Simulation summary

PBEsol gives CuCo5Ti4 (110) (#123) (8.4 Å film) a D(E) averaged from about 0.2 eV below to about 0.2 eV above EF of 0.775 states/eV per atom.
LDA gives SnCoMn2 (110) (#216) (4.2 Å film) a D(E) averaged from about 0.2 eV below to about 0.2 eV above EF of 0.953 states/eV per atom, a spin polarization ratio near the Fermi energy of -32.44 % and a largest local spin magnetic moment μ_spin of 3.712 μB.
PBEsol gives AlGa2Ni2 (#164) a D(E) averaged from about 0.2 eV below to about 0.2 eV above EF of 0.267 states/eV per atom.
SG4 gives Ga2NiCa (110) (#63) (11.2 Å film) a D(E) averaged from about 0.2 eV below to about 0.2 eV above EF of 0.520 states/eV per atom.
PBEsol predicts that Zr3SiN (100) (#63) (5.1 Å film) has a D(E) averaged from about 0.2 eV below to about 0.2 eV above EF of 0.779 states/eV per atom.
r²SCAN gives Al4CoRu3 (100) (#139) (10.4 Å film) a D(E) averaged from about 0.2 eV below to about 0.2 eV above EF of 0.780 states/eV per atom.
r2SCAN+rVV10 gives the (0001) surface of Sc4Pd2Al (R-3m) (7.3 Å film) a D(E) averaged from about 0.2 eV below to about 0.2 eV above EF of 0.767 states/eV per atom.
HSE06 gives Cu4Ag5 (#69) a D(E) averaged from about 0.2 eV below to about 0.2 eV above EF of 0.257 states/eV per atom.
PBEsol gives the (110) surface of WPd2Ag (P4/mmm) (7.9 Å film) a D(E) averaged from about 0.2 eV below to about 0.2 eV above EF of 0.588 states/eV per atom.
HISS predicts that dhcp FeH (11-20) (3.9 Å film) (remark: doubtful: the cells may be in different spin or electronic states, so their differences needn't come from the stated change) has a D(E) averaged from about 0.2 eV below to about 0.2 eV above EF of 0.059 states/eV per atom, a spin polarization ratio near the Fermi energy of 10.93 % and a largest local spin magnetic moment μ_spin of 2.940 μB.
PBEsol gives SnCuAg (100) (#139) (6.2 Å film) a D(E) averaged from about 0.2 eV below to about 0.2 eV above EF of 0.415 states/eV per atom.
HSE06 gives MoW4Nb (010) (#38) (9.5 Å film) (remark: doubtful: the cells may differ in a second way, such as a distortion that only some of them made, so their differences needn't come from the stated change) a D(E) averaged from about 0.2 eV below to about 0.2 eV above EF of 0.641 states/eV per atom.
PBEsol gives Ga4Ba (100) (#139) (9.1 Å film) (remark: doubtful) a D(E) averaged from about 0.2 eV below to about 0.2 eV above EF of 0.553 states/eV per atom.
r2SCAN+D3(BJ) predicts that Rb3O4F (100) (#139) (8.1 Å film) has a D(E) averaged from about 0.2 eV below to about 0.2 eV above EF of 1.545 states/eV per atom.
LDA predicts that Ga2NiRhLa (#129) has a D(E) averaged from about 0.2 eV below to about 0.2 eV above EF of 0.590 states/eV per atom.
WC predicts that the (110) surface of Sc2AsSb (P4/mmm) (16.9 Å film) has a D(E) averaged from about 0.2 eV below to about 0.2 eV above EF of 0.118 states/eV per atom.
LDA gives CoSi (#14) a D(E) averaged from about 0.2 eV below to about 0.2 eV above EF of 0.163 states/eV per atom.
HISS gives AuPt2Sr6 (11-20) (#162) (11.1 Å film) (remark: doubtful) a D(E) averaged from about 0.2 eV below to about 0.2 eV above EF of 0.457 states/eV per atom.
TM predicts that the (110) surface of Pt4PdCu4 (I4/mmm) (11.3 Å film) has a D(E) averaged from about 0.2 eV below to about 0.2 eV above EF of 0.883 states/eV per atom.
r²SCAN predicts that GaIn4Te4Se (100) (#44) (4.3 Å film) has a D(E) averaged from about 0.2 eV below to about 0.2 eV above EF of 0.430 states/eV per atom.
r²SCAN gives the (11-20) surface of SnGe3 (R-3) (10.3 Å film) a D(E) averaged from about 0.2 eV below to about 0.2 eV above EF of 0.307 states/eV per atom.
MS-B86bl gives a (010)-oriented slab of RuTa5 (about 14 Å thick ({110} on the underlying cubic axes), with Nb for the outermost Ta) a D(E) averaged from about 0.2 eV below to about 0.2 eV above EF of 0.860 states/eV per atom.
LDA gives Al5Ga (11-20) (#187) (8.5 Å film) (remark: doubtful) a D(E) averaged from about 0.2 eV below to about 0.2 eV above EF of 0.368 states/eV per atom.
HSE12 predicts that a (10-10)-oriented slab of Al3NiTi2 (about 9 Å thick (on the ordered crystal's own axes), with Si for the outermost Al) has a D(E) averaged from about 0.2 eV below to about 0.2 eV above EF of 0.227 states/eV per atom, a spin polarization ratio near the Fermi energy of -20.19 % and a largest local spin magnetic moment μ_spin of 1.078 μB.